Calculated properties

## Hf2Zn3 in Cmcm, (001) slab, 4.2 Å thick
r²SCAN results
theoretical band gap: 0.00 eV

## Ag4ZnIn2 in C2/m, (100) slab, 11.6 Å thick
PBEsol results
theoretical band gap: 0.00 eV

## HfZrPd2Ge2 in Pmn21
optB88-vdW results
theoretical band gap: 0.00 eV

## Ca2ScPd3 in P4/mmm
BEEF-vdW results
theoretical band gap: 0.00 eV

## Zr2AuC in Cmcm
HSE06 results
theoretical band gap: 0.00 eV

## HfTa in Pm-3m
HISS results
theoretical band gap: 0.00 eV

## PtCu6 in R-3m, (10-11) slab, 3.5 Å thick
optB88-vdW results
theoretical band gap: 0.00 eV

## Cu6BiSbTe8 in Amm2
SCAN+rVV10 results
theoretical band gap: 0.00 eV